DFT results

the reaction Al(CH3)3* → Al(CH3)2* + CH3* on Ru(10-15) precovered with 2.4 Me-amd per nm², 1.69 nm² cell, Me-amd: N,N'-dimethylacetamidinate
functional: rev-vdW-DF2
remark: this method missed its lab check on clean surfaces' barriers; an adsorbed state may be short-lived; it may split as it lands; the barrier may be far too high, as the path may not begin at the reactant's lowest pose
ETS − EIS, with the adsorbed reactant as initial state: 0.53 eV

cyclo[CCHCHCHCHCH]* → cyclo[CCCHCHCHCH]* + H* on Ir(100)
functional: optB88-vdW//rev-vdW-DF2
remark: the same calculation in rev-vdW-DF2 missed its lab check
ETS − EIS, with the adsorbed reactant as initial state: 0.37 eV